First-principles data

crystal & space group & case & theory & remark & result \\
\hline
C6H2Cl4 & P21/c & - & rVV10 & - & directionally averaged hole effective mass (harmonic mean) 2.475 m0 \\
gamma-magnesium hydride & - & - & PBEsol+SOC & - & directionally averaged hole effective mass (harmonic mean) 1.080 m0 \\
lead metatantalate & P4/mmm, #123 & - & optB88-vdW & doubtful & directionally averaged hole effective mass (harmonic mean) 1.310 m0 \\
AgCa2Cl6Li & R3, #146 & - & AM05 & - & directionally averaged hole effective mass (harmonic mean) 3.467 m0 \\
C10H6Cl2N2S2 & P-1 & at 4 GPa & optB88-vdW & - & directionally averaged hole effective mass (harmonic mean) 3.432 m0 \\
C18H10Cl2O2Se2 & P-1, #2 & at 1 GPa & rVV10 & doubtful & directionally averaged hole effective mass (harmonic mean) 4.526 m0 \\
BaNb6O16 & Amm2, #38 & - & DFT-r2SCAN & doubtful & directionally averaged hole effective mass (harmonic mean) 2.316 m0 \\
CGa2S & I-42d, #122 & - & MS2 & - & directionally averaged hole effective mass (harmonic mean) 0.324 m0 \\
Cd4ZnSeTe4 & R3m & - & DFT-r2SCAN & - & directionally averaged hole effective mass (harmonic mean) 0.222 m0 \\
Ag2AsF5O & Imm2, #44 & - & LAK & doubtful & directionally averaged hole effective mass (harmonic mean) 8.718 m0 \\
Cu4Cd2SiGeS8 & Amm2 & on the lattice of Cu4Zn2SiGeS8 & DFT-PBEsol & - & directionally averaged hole effective mass (harmonic mean) 0.398 m0 \\
In6WO12 & R-3 & - & mBJ & - & directionally averaged hole effective mass (harmonic mean) 2.551 m0 \\
OScSi & R-3m, #166 & - & mBJ & - & directionally averaged hole effective mass (harmonic mean) 1.298 m0; median of the optical transition energies 3.938 eV \\
Al6As6GaN & Cm, #8 & - & DFT-r2SCAN & - & directionally averaged hole effective mass (harmonic mean) 0.371 m0 \\
carbon diselenide & Cmce, #64 & - & r²SCAN+D3(BJ) & - & directionally averaged hole effective mass (harmonic mean) 0.777 m0 \\
HS2V & R3m, #160 & +2% uniaxial strain along [1-100] & r²SCAN+D3(BJ) & - & directionally averaged hole effective mass (harmonic mean) 2.054 m0; strain-induced change in total energy 3.200 meV per atom; uniaxial stress σ (positive in tension) 3.858 GPa \\
barium hexafluoroplumbate & R-3, #148 & - & DFT-r2SCAN & doubtful: two programs disagree under PBEsol & directionally averaged hole effective mass (harmonic mean) 3.418 m0; VRH Poisson's ratio 0.267 \\
Na2ZnSnSe4 & Fmm2 & - & DFT-PBEsol & - & directionally averaged hole effective mass (harmonic mean) 0.660 m0; energy difference ΔE with respect to the I-42m arrangement having 100% dissimilar-atom pairs 18.66 meV per atom \\
ordered Ba0.5Sr0.5ZrO3 & P4mm, #99 & on the lattice of BaSrTi2O6 & MS2 & doubtful & directionally averaged hole effective mass (harmonic mean) 1.145 m0 \\
Al3AsTe4Zn & P1, #1 & - & DFT-r2SCAN & - & directionally averaged hole effective mass (harmonic mean) 0.327 m0 \\
bismuth ferrite & P4mm, #99 & +3% uniaxial strain along [100] & rev-vdW-DF2 & doubtful & directionally averaged hole effective mass (harmonic mean) 2.379 m0 \\
C2H6N10O2 & P-1 & at 1.5 GPa & r²SCAN+D3(BJ) & doubtful: two programs disagree under rVV10 & directionally averaged hole effective mass (harmonic mean) 3.347 m0 \\
Sr2BiNbO6 & C2/m & - & DFT-r2SCAN & - & directionally averaged hole effective mass (harmonic mean) 0.457 m0 \\
GaIrLiNb & F-43m, #216 & - & MVS & - & directionally averaged hole effective mass (harmonic mean) 0.251 m0 \\